First-principles data

cubic CrMnIrSi (space group F-43m, no. 216), (110) surface plane, 4.1 Å film
functional: DFT-r2SCAN
workfunction: 4.33 eV

monoclinic ordered Hf<sub>0.5</sub>Zr<sub>0.5</sub>S<sub>1.25</sub>Te<sub>0.75</sub> (space group Pm, no. 6)
functional: SCAN+rVV10
remark: doubtful: it includes the strain energy of another functional's geometry
enthalpy of formation: -1.48 eV atom⁻¹

tetragonal CaRh<sub>4</sub>As<sub>3</sub> (space group P4/mmm, no. 123), Ge incorporated on the As sublattice (Ge<sub>As</sub>) (8-fold site), 1 in 12
functional: PET-MAD-S 1.6 (machine-learned potential)
substitution energy: -0.17 eV

orthorhombic RhPd<sub>6</sub>Pt<sub>2</sub> (space group Immm, no. 71)
functional: vdW-DF-C09
density of states within about 0.4 eV of the Fermi energy: 1.738 states/eV per atom